Calculated properties

formula  space group  case  functional  remark  hole effective mass (harmonic mean over directions) [m0]
krypton (Kr)  Fm-3m  under 1.5 GPa pressure  rVV10  doubtful  1.248